First-principles data

Crystal; Symmetry; Functional; ΔE_mix vs. Pmmn Cu2ZnAl2 and Pmmn Cu2ZnGa2 [meV/atom]
Cu4Zn2AlGa3; Pmm2; SevenNet-l3i5 (machine-learned potential); -1.474